At the RPBE//rev-vdW-DF2 level, the reaction Ni(tmeda)Cl2* → Ni(CH3N(CH3)CH2CHN(CH3)CH3)Cl2* + H* on Al/Ni-terminated NiAl(110) precovered with 6.1 Cl per nm² (1.64 nm² cell, tmeda: tetramethylethylenediamine) (remark: the layer rearranges into a higher form than its reference, and a lower one may exist; the search may have missed a lower arrangement of the layer; may be bound too weakly, as this method favours another spin) shows an activation barrier from the adsorbed reactant of 3.10 eV, an energy of the transition state relative to the gas-phase reactant of 3.16 eV and an energy of the transition state less that on the clean surface, both relative to the gas of 0.61 eV.
At the HISS level, an interstitial H2 molecule in amorphous InGaZnO4 of low density (5.53 g/cm³) (mean over sites beside voids) (remark: a learned potential made the glass; not checked against measurements) shows a lowest single-hop barrier (charge 0, H2 moves to another place) of 0.61 eV and a lowest single-hop barrier (charge 0, from H2 to one H on metal and a hydroxyl) of 0.78 eV.
According to ωB97M-V//ωB97X-D3(BJ), gaseous TaHCl2 (name: dichlorohydridotantalum) has a change in the cation's energy on relaxing from the neutral's geometry of -0.29 eV.
According to scalar-relativistic r2SCAN, an isolated pair of neutral B atoms (lowest electronic state found, classical scattering by the repulsive part of the potential, B striking B at rest, by laboratory energy) (remark: not checked against measurements) has a nuclear stopping cross section (at 200 eV) of 96.4 eV Å², a nuclear stopping cross section (at 600 eV) of 121 eV Å², a nuclear stopping cross section (at 2000 eV) of 136 eV Å² and a nuclear stopping cross section (at 6000 eV) of 115 eV Å².
According to HSE06 on r2SCAN geometries, the recoil ejection of Br from the surface of p(2×2)-reconstructed Si(100) slab (initially adsorbate-free, tilted dimers) with HBr added at an areal density of 3.4 nm⁻² (kick along the outward normal to the Br atom, which has 1 Br-Si bond to the surface and is outermost, 1.18 nm² cell at 0 K) (remark: the same calculation in r2SCAN missed its lab check on differences between elements' cohesive energies) has a frozen-atom removal energy (to take neutral Br far away with every atom frozen) of 3.60 eV.
At the transition-state theory on optB88-vdW//r2SCAN+rVV10 level, the reaction O-H* + Hf(OtBu)4 → O-Hf(OtBu)3* + tBuOH (Hf(OtBu)4 = tetrakis(tert-butoxo)hafnium) at a full inhibitor layer of bis(dimethylamino)dimethylsilane (bound by SiMe2(NMe2)2 + H* → SiC4H12N* + C2H7N; 2.1 per nm²) on a-SiO2 slab with 4.1 surface OH per nm² (1.45 nm² cell, gas at 10 Pa) (remark: not checked against measurements; crowded by its periodic images; one patch of a glass that a learned potential made; the slab has a lower form; with estimated vibrations) shows a Arrhenius activation energy of the reaction from the adsorbed state (250 °C) of 1.56 eV and a log10 of the rate constant of the reaction from the adsorbed state in s⁻¹ (250 °C) of -4.2.
According to PBEsol ΔSCF on r2SCAN+rVV10 geometries, a surface Mo atom (bonded to 10 Mo, and to C and O of the adsorbate; level with the adsorbate-free surface's top heavy atom; one of 6 alike) beside the adsorbed product of the step Mo(CO)6 → Mo(CO)5* + CO* on clean Mo(110) surface (coverage 0.89 per nm²) (remark: its lab check passed, but had no case like this; the product may have lower forms) has a core-level Mo 3d5/2 binding energy (from the Fermi level, calibrated to one measured line) of 227.80 eV and a core-level Mo 3d5/2 binding-energy shift (relative to the substrate's own line) of -0.10 eV.
According to HSE06, Zr(Dy) in cubic dysprosium sesquioxide (on the 8a site with 6 O neighbours at a mean 2.28 Å) (remark: less sure for a partly filled d or f shell; a lower state may be missing; the host's gap may be too narrow; this method missed its lab check) has a transition level above valence band (+1/0) of 5.08 eV and a transition level below conduction band (+1/0) of 0.39 eV.
According to ωB97M-V//PBE0-D3(BJ), the gas-phase reaction Sc(NEtMe)3 → Sc(NEtMe)2 + NEtMe (remark: not checked against measurements) has a bond dissociation enthalpy at 298 K of 367.3 kJ/mol, a Gibbs energy of reaction at 298 K and 1 bar of 306 kJ/mol, a Gibbs energy of reaction at 500 K and 1 bar of 263 kJ/mol and a Gibbs energy of reaction at 700 K and 1 bar of 221 kJ/mol.
According to PBEsol on HSE06 geometries, the model's 2 Si atoms bonded to two N and two O in the amorphous SiO2 on the channel's upper face in a stack of HfO2 on Si(001) with a nitrided SiO2 interfacial layer (remark: atoms' shifts narrowly missed their lab check; one small model of the interface; the frozen core made Si's shifts 12% too large in test molecules; includes this model's interface dipole) has a mean initial-state Si 2p binding-energy shift (relative to the mean line inside the Si) of 0.40 eV, a lowest initial-state Si 2p binding-energy shift (relative to the mean line inside the Si) of 0.06 eV and a highest initial-state Si 2p binding-energy shift (relative to the mean line inside the Si) of 0.74 eV.
According to PBEsol + Boltzmann transport, single Si atom adsorbed on the fcc Cu(111) surface in each periodic cell (89 Å² surface cell) (remark: the same calculation in r2SCAN missed its lab check) has a diffuseness 1 - p of electron scattering (share of drift momentum lost, 0 if specular) of 0.520, an added resistivity times thickness per surface of a thick film of 6.01 μΩ cm nm, a diffuse-scattering cross-section per defect of 28.3 Å² and a rise in resistivity times thickness over the clean surface's, scaled to one defect per nm² of 3.27 μΩ cm nm.
At the ωB97M-V//r2SCAN+rVV10 level, the reaction O-H* + AlMe2Cl → O-AlMeCl* + CH4 (first ligand exchange) on hydroxylated monoclinic ZrO2(-111) with 4.5 bridging OH/nm² (1.33 nm² cell) (remark: r2SCAN+rVV10 missed its lab check on barriers; a lower path may exist) shows an activation barrier (from the adsorbed state) of 0.80 eV, a transition-state energy (relative to the separated reactants) of -1.84 eV and a reverse barrier (from the adsorbed products) of 1.78 eV.
According to transition-state theory on r2SCAN+rVV10, the reaction MoO2Cl2 → MoO2Cl* + Cl* at a full inhibitor layer of 3-hexyne (bound by hexyne → C6H9* + ½ H2; 3.2 per nm²), less one molecule per cell, on clean Ru(0001) surface (1.57 nm² cell, gas at 10 Pa) (remark: not checked against measurements; from a constrained structure, not a true saddle; the top may be a constrained point on the way into the layer; with estimated vibrations) has a log10 of the net rate per site in s⁻¹, ignoring competing reactions (250 °C) of 4.2, a log10 of the net rate per site in s⁻¹, ignoring competing reactions (400 °C) of 3.7 and a log10 of the net rate per site in s⁻¹, ignoring competing reactions (550 °C) of 2.8.
According to r2SCAN+rVV10, tetragonal (P42/nmc) ZrO2 doped with Al on 6.25% of the cation sites, with compensating vacancies on 1.56% and uncompensated vacancies on 3.12% of the O sites (stress-free, one quasi-random Zr30Al2O61 cell) has a mean Bader charge of Al of 2.58 e, a mean Bader charge of Zr of 2.61 e and a mean Bader charge of O of -1.37 e.
According to rev-vdW-DF2 on r2SCAN+rVV10 geometries, Ti adatom on a free-standing 1H-MoS2 monolayer with a V_S2 column vacancy (top and bottom S of the same column missing) (remark: not checked against measurements) has a barrier to pass through the sheet from where it lands of 3.50 eV.
According to PBEsol + dilute-defect thermodynamics, interstitial Ca in Al2Ca [Fd-3m] (in an open site, not as a dumbbell, lowest such form found) (remark: not checked against measurements) has an effective (Arrhenius) formation energy at 300 °C (stoichiometric crystal) of 4.66 eV, an effective (Arrhenius) formation energy at 300 °C (0.2 at.% excess Al) of 5.55 eV and an effective (Arrhenius) formation energy at 300 °C (0.2 at.% excess Ca) of 3.57 eV.